Computed values

* Co₃Eu₂RuSi₄ in C222: DFT (PBEsol) mixing energy relative to EuRu₂Si₂ and EuCo₂Si₂ in the I4/mmm structure 0.536 meV per atom, Poisson's ratio (Voigt–Reuss–Hill average) 0.226, aggregate compressional wave velocity VP 5.668 km/s, transverse wave speed cT in a polycrystalline solid 3.372 km/s, Debye temperature from elastic constants 447.4 K